[LAK + Landauer transport] hcp-Ti(0001)/fcc-Rh(111) heterointerface, stacking from bottom to top, 13:16 coincidence cell, strain ≤ 0.8%, close-packed rows rotated by 14° from one crystal to the next (remark: the same calculation in r2SCAN missed its lab check; an idealized interface; may not be converged): specific resistance = 2.83 fΩ m², R̄ (incident from bottom Ti) = 59.9 %, mean reflection coefficient for electrons arriving from the top Rh layer = 88.3 %, area-normalised Landauer conductance, G/A = 0.2618 ×10¹⁵ S/m²
[r2SCAN-D4//ωB97X-D3(BJ)] dissociative electron ionisation of an isolated SiFCl molecule into SiCl⁺, atomic fluorine and 2 outgoing electrons (remark: not checked against measurements): E_th (thermochemical, 0 K) = 13.73 eV